Calculated properties

We ran HSEsol on Al on the Co site (Al(Co)) in L12 Co3V (site fraction 1/24) and found that its electronic DOS in a window of about ±0.4 eV centered on the Fermi energy is 0.342 states/eV per atom.
We ran DFT (LDA) on B4AlP3As2 [Imm2] and found that its ΔHf is -0.20 eV per atom.
When hexagonal SnCa3 [P63/m, No. 176] is calculated with hybrid DFT (HSE06), the theoretical bandgap is 0.00 eV.
We ran DFT (PBEsol) on monoclinic Sn3TiS4Te4 [C2/m, No. 12] and found that its electronic DOS in a window of about ±0.4 eV centered on the Fermi energy is 0.367 states/eV per atom.
When orthorhombic GaAl3La3 [Imm2, No. 44] is calculated with PET-MAD-S 1.6 (machine-learned potential) (remark: doubtful: it relaxed to a cell whose proportions differ from the given one's by over 8%), the shear modulus (VRH average) is 21.94 GPa, the polycrystalline Young's modulus (Hill) is 57.06 GPa, the Γ-point frequency of the computational cell's topmost phonon branch is 312.3 cm-1, the alloy formation enthalpy from the Immm parent compounds La3Ga4 and La3Al4 is -0.291 meV atom⁻¹, the polycrystalline Poisson's ratio ν (Hill average) is 0.300 and the speed of sound (longitudinal, polycrystalline) is 3.912 km/s.
We ran hybrid DFT (HSE06) on the (11-20) surface of LaAuAs [P63/mmc] (8.8 Å film) and found that its electron work function is 3.92 eV.
When the (001) surface plane of orthorhombic MnCrV3 [Cmcm, No. 63] (d_slab = 4.0 Å) is calculated with hybrid DFT (HSE06), the electronic DOS in a window of about ±0.2 eV centered on the Fermi energy is 0.778 states/eV per atom.
When Ni substituting for Mo in MoP2 [Cmc21] (1 in 12) is calculated with DFT (PBEsol), the electronic DOS in a window of about ±0.4 eV centered on the Fermi energy is 0.228 states/eV per atom.